Calculations on HfPdSe4 [#10] with vdW-DF yield a volume per atom of 26 Å³ per atom.

Calculations on Zn4InScO7 [#194] with r²SCAN yield a volume per atom of 12 Å³ per atom.

With PET-OMat-S (machine-learned potential), we obtain for K2MgPtF6 [#139] (at 5 GPa) a volume per atom of 15 Å³ per atom.

With MEAM (force field), we obtain for MnFeNi6 [#123] (-0.75% biaxial strain in the (110) plane) a volume per atom of 11 Å³ per atom.

With GGA-PBE, we obtain for HfZrGe2 [Cmmm] (at 5 GPa) a volume per atom of 18 Å³ per atom.

With PBE+D3, we obtain for In2GaSeS3 [#156] (at 1.5 GPa) a volume per atom of 24 Å³ per atom.

Calculations on Sn2GeTe3 [#164] (-1.2% uniaxial strain along [1-100]) with PET-OMAD-S (machine-learned potential) yield a volume per atom of 29 Å³ per atom.

With GGA-PBE, we obtain for zirconium titanate (ZrTiO4) [#65] (-2.4% biaxial strain in the (100) plane) a volume per atom of 11 Å³ per atom.

Calculations on V2WMo [#225] with vdW-DF yield a volume per atom of 15 Å³ per atom.

Calculations on Hg2AsCl [P3m1] with PET-MAD-S 1.6 (machine-learned potential) yield a volume per atom of 30 Å³ per atom.

With GGA-PBE, we obtain for TaW6 [#69] (-1% biaxial strain in the (010) plane) a volume per atom of 16 Å³ per atom.

Calculations on ScBN2 [#187] with rVV10 yield a volume per atom of 11 Å³ per atom.